1. Co₇Ni in #71: r2SCAN cell parameter a 4.950 angstrom, lattice constant b 4.955 angstrom, c 7.016 angstrom, crystal density 9.094 g/cm³, average nearest-neighbour interatomic distance 2.475 angstrom, average distance between Ni and its 12 nearest neighbours 2.478 angstrom
2. Ge₈SiC in #44, neutral Ge vacancy (site 7 of 8), 50-atom host supercell, chemical potentials taken from the elemental phases: PBEsol ΔEf 1.30 eV
3. LiRuO3 in R-3c, (11-20) surface, 10.1 Å film: HSE06 DOS within ~0.2 eV of EF 0.114 states/eV per atom
4. Sr2NF in Fd-3m, (001) surface, 5.3 Å film: r2SCAN ionization potential (IP) 2.32 eV